When wurtzite AlN with Zn on 4.17% of the cation sites and Ta on 2.08% of the cation sites (stress-free, one quasi-random Al45Zn2TaN48 cell, uniform polarization reversal through the layered hexagonal structure) is calculated with GGA-PBEsol (remark: the same calculation in r2SCAN+rVV10 missed its lab check; real films switch at far lower fields), the forward-switching intrinsic E_c, from the steepest gradient of the energy–polarization path is 25.1 MV/cm and the backward-switching intrinsic E_c, from the steepest gradient of the energy–polarization path is 24.9 MV/cm.
We ran DFT-LDA on polar orthorhombic (Pca21) ZrO2 with Sc on 6.25% of the cation sites and compensating vacancies on 1.56% of the O sites (stress-free, one quasi-random Zr30Sc2O63 cell, uniform polarization reversal with the polar and spacer layers swapping roles) (remark: the same calculation in r2SCAN+rVV10 missed its lab check; real films switch at far lower fields) and found that its forward-switching intrinsic E_c, from the steepest gradient of the energy–polarization path is 9.6 MV/cm and its backward-switching intrinsic E_c, from the steepest gradient of the energy–polarization path is 7.8 MV/cm.
We ran r²SCAN+rVV10 on (Ca, Ge)-codoped w-AlN with Ca on 12.5% and Ge on 12.5% of cation sites (stress-free, one quasi-random Al36Ca6Ge6N48 cell, uniform polarization reversal through the layered hexagonal structure) (remark: this method missed its lab check; real films switch at far lower fields) and found that its forward-switching intrinsic E_c, from the steepest gradient of the energy–polarization path is 34.4 MV/cm and its backward-switching intrinsic E_c, from the steepest gradient of the energy–polarization path is 32.7 MV/cm.
We ran DFT-LDA on Ge-doped polar orthorhombic (Pca2_1) ZrO2 with Ge on 6.25% of the cation sites and uncompensated vacancies on 3.12% of the O sites (stress-free, one quasi-random Zr30Ge2O62 cell, uniform polarization reversal with the polar and spacer layers swapping roles) (remark: the same calculation in r2SCAN+rVV10 missed its lab check; real films switch at far lower fields) and found that its forward-switching intrinsic E_c, from the steepest gradient of the energy–polarization path is 8.9 MV/cm and its backward-switching intrinsic E_c, from the steepest gradient of the energy–polarization path is 3.8 MV/cm.